Crystal; Case; Method; Remark; Solute binding energy relative to a substitutional site in bulk Mo, negative if bound [eV]
Nb impurity at the Σ9 (221)[11̄0] symmetric tilt grain boundary in body-centered cubic Mo; on a Mo site at a distance of 3.2 Å from the grain boundary plane, 1 solute atom per 0.89 nm² of boundary; DFT (r2SCAN); this method missed its lab check; -0.01